Calculated properties

* ZnIn₁₀Al₈SiP₂₀ in P1, No. 1: r²SCAN+rVV10 average volume per atom 22.6 A^3/atom
* Ca6Ag2SbTe9 in P-31m: r²SCAN average volume per atom 31.1 A^3/atom
* Na₂Ti₂O₅ (sodium titanium oxide) in Ima2, No. 46: r²SCAN average volume per atom 12.0 A^3/atom
* Zr₄Os₇Ge₆ (zirconium osmium germanide) in Im3̄m, No. 229: r²SCAN average volume per atom 16.0 A^3/atom
* Hf2TiSnO8 in P2: r²SCAN+rVV10 average volume per atom 11.5 A^3/atom
* AgAu2Al3O6 in Cmcm: r²SCAN average volume per atom 11.1 A^3/atom
* Ag₂GeTe₂S in Cmc2₁, No. 36: r²SCAN+rVV10 average volume per atom 27.4 A^3/atom
* GaO (gallium oxide) in R3̄m, No. 166: rev-vdW-DF2 average volume per atom 13.2 A^3/atom